Calculations on cubic CsF(100) on tetragonal Na2HgO2(001) with r²SCAN+rVV10 yield an ideal work of separation of 0.306 J m-2, a shortest nearest-neighbor distance across the interface of 2.43 Å and a dipole potential step across the interface of -0.335 eV.

Calculations on cubic PtAl(100) on cubic RuGe(100) with r²SCAN+rVV10 (remark: this method failed a lab check: work of separation) yield an ideal work of separation of 3.56 J m-2.

Calculations on orthorhombic SnS(100) on rhombohedral RbLuS2(10-14), fit 2 with r²SCAN+rVV10 yield an ideal work of separation of 0.381 J m-2, a shortest nearest-neighbor distance across the interface of 3.10 Å and a dipole potential step across the interface of 0.608 eV.

With r²SCAN+rVV10, we obtain for cubic TaIr3(111) on hexagonal AlN(11-20) (remark: this method failed a lab check: work of separation) an ideal work of separation of 2.94 J m-2.

With r²SCAN+rVV10, we obtain for 3C-Ag(100) on trirutile ZnSb2O6(100) (remark: this method failed a lab check: work of separation) an ideal work of separation of 1.19 J m-2.

With r²SCAN+rVV10, we obtain for hexagonal PtSn(10-10) on tetragonal AlInP2(112) [zincblende (110)] (remark: this method failed a lab check: work of separation) an ideal work of separation of 1.69 J m-2.

Calculations on monoclinic LaTaO4(100) on orthorhombic SrHfO3(001) with r²SCAN+rVV10 yield an ideal work of separation of 1.75 J m-2, a shortest nearest-neighbor distance across the interface of 2.23 Å and a dipole potential step across the interface of -1.18 eV.

With r²SCAN+rVV10, we obtain for trigonal MgO2H2(0001) on cubic Si(100) an ideal work of separation of 0.261 J m-2, a shortest nearest-neighbor distance across the interface of 2.50 Å and a dipole potential step across the interface of -0.555 eV.